First-principles data

TaTiS2Se2 [P-6m2] by PBE+D3(BJ) -> heat of formation -1.08 eV atom⁻¹
scandium bismuth oxide Sc₃BiO₆ [R3], uniaxial strain ∥ [0001]: +0.5% by revPBE -> calculated E_g (direct) 3.127 eV
BeAl intermetallic [Pm3̄m] by LDA -> heat of formation 0.31 eV atom⁻¹
barium bismuth tantalum oxide Ba₂BiTaO₆ [P4/mmm] by r2SCAN -> mean atomic volume 15.8 Å^3/atom